Simulation summary

The recoil ejection of HfCl from the surface of amorphous HfO<sub>2</sub> surface with 6.7 nm⁻² OH, modified by OH→Cl replacement at 0.8 nm⁻² (kick along the outward normal to the group HfCl as a whole, which has 6 Hf-O bonds to the surface and whose Hf lies 2.19 Å below the highest atom, 1.19 nm² cell at 0 K) was studied in r2SCAN molecular dynamics (remark: not checked against measurements; a learned potential made the glass), where its estimated outward kinetic energy E<sub>k</sub> retained by HfCl(OH)<sub>4</sub> after ejection by a recoil of 15.53 eV equals 0.47 eV, its estimated outward kinetic energy E<sub>k</sub> retained by HfCl(OH)<sub>4</sub> after ejection by a recoil of 17.67 eV equals 2.59 eV and its estimated outward kinetic energy E<sub>k</sub> retained by HfCl(OH)<sub>4</sub> after ejection by a recoil of 29.45 eV equals 13.14 eV.